Within DFT-PBEsol, In4GaSb5 [I-4] is found to have a volume of 33.3 Å³/atom.
Within PET-OMAD-S (machine-learned potential), In<sub>4</sub>AlP<sub>4</sub>Sb [Imm2] (ε_[010] = -0.75%, uniaxial) is found to have a volume of 25.8 Å³/atom.